{"compound": "Ca2CuF8", "space_group": "C2/m", "method": "DFT-PBEsol", "elastic Debye temperature [K]": 334.2}
{"compound": "SrCaCo4GaB3", "space_group": "C2", "method": "MACE-MPA-0 (machine-learned potential)", "elastic Debye temperature [K]": 376.9}
{"compound": "Co5NiIn2", "space_group": "I4/mmm", "method": "SevenNet-0 (machine-learned potential)", "elastic Debye temperature [K]": 314.4}
{"compound": "ordered Ba0.25Sr0.75SbH", "space_group": "P1", "method": "PET-OMat-S (machine-learned potential)", "elastic Debye temperature [K]": 196.2}
{"compound": "In2GaP2As", "space_group": "Cm", "method": "PET-OMAD-S+D3(BJ) (machine-learned potential)", "elastic Debye temperature [K]": 287.4}
{"compound": "NiHfAs2", "space_group": "Pnma", "method": "DFT-PBEsol", "elastic Debye temperature [K]": 326.8}
{"compound": "Pd4AuSnAs2", "space_group": "Immm", "method": "PET-MAD-S 1.6 (machine-learned potential)", "elastic Debye temperature [K]": 199.8}
{"compound": "Fe4P2O11", "space_group": "P-1", "method": "SevenNet-l3i5 (machine-learned potential)", "remark": "not the ground state", "elastic Debye temperature [K]": 573.8}
{"compound": "In2Ga3As2Sb3", "space_group": "Imm2", "method": "PET-OMAD-S+D3(BJ) (machine-learned potential)", "elastic Debye temperature [K]": 228.2}
{"compound": "Nb4Co5NiAl2", "space_group": "Amm2", "method": "MACE-MPA-0 (machine-learned potential)", "elastic Debye temperature [K]": 421.1}
{"compound": "Mg2Ge2SbAs2P", "space_group": "C2", "method": "DFT-HSE06", "elastic Debye temperature [K]": 299.1}
{"compound": "YCo2AlC", "space_group": "Cmcm", "method": "DFT-PBEsol", "elastic Debye temperature [K]": 486.6}
{"compound": "In5NP3As", "space_group": "Cm", "method": "PET-OMAD-S+D3(BJ) (machine-learned potential)", "elastic Debye temperature [K]": 279.4}
{"compound": "In3Al2N3P2", "space_group": "Cm", "method": "PET-MAD-S 1.6 (machine-learned potential)", "elastic Debye temperature [K]": 428.4}
{"compound": "LaN2", "space_group": "C2/c", "method": "DFT-PBEsol", "elastic Debye temperature [K]": 368.0}
{"compound": "Ti2V2N", "space_group": "P4/mmm", "method": "DFT-r2SCAN", "elastic Debye temperature [K]": 572.8}
{"compound": "Na2LaYTe2S2", "space_group": "P2/m", "method": "PET-OMat-S (machine-learned potential)", "elastic Debye temperature [K]": 230.6}
{"compound": "Ti2AgAl3", "space_group": "Cmmm", "method": "DFT-PBEsol", "elastic Debye temperature [K]": 487.8}
{"compound": "Li8ZnCdN4", "space_group": "P2/m", "method": "PET-OMat-S (machine-learned potential)", "elastic Debye temperature [K]": 549.7}
{"compound": "CaNbO4", "space_group": "P-1", "method": "DFT-PBEsol", "elastic Debye temperature [K]": 437.4}
{"compound": "Mg2TiGeN4", "space_group": "Pmn21", "method": "PET-OMat-S+D3(BJ) (machine-learned potential)", "elastic Debye temperature [K]": 603.2}
{"compound": "ScNiZnAl", "space_group": "Imm2", "method": "DFT-r2SCAN", "elastic Debye temperature [K]": 420.4}
{"compound": "Fe3Pd4Ni2", "space_group": "C2/m", "method": "SevenNet-0 (machine-learned potential)", "elastic Debye temperature [K]": 273.4}
{"compound": "Ag5SnSe6", "space_group": "C2/m", "method": "DFT-PBEsol", "elastic Debye temperature [K]": 200.4}